Ru substituting for Si at the coincidence interface of C54 TiSi<sub>2</sub>(001) with Ti-terminated TiN(111), one solute atom per 1.38 nm², matched at 7:19 surface cells, rotated by 4.2°, TiN strained by -3.1% and -3.6%, with a the shortest axis and c the longest
functional: GGA-PBEsol
remark: not checked against measurements; an idealized interface, with no sites tried inside the TiN; may depend strongly on the coverage; the host has moments that may be an artifact; the interface was relaxed in a higher electronic state; the solute relaxes over 1 Å off that site
energy change on moving the solute from a substitutional site in bulk TiSi<sub>2</sub> to the most stable segregation site: -1.91 eV